Simulation summary

Crystal, Theory, Energy relative to zinc blende [meV atom⁻¹]
tetragonal copper(I) iodide, PET-OMat-S+D3(BJ) (machine-learned potential), -12.36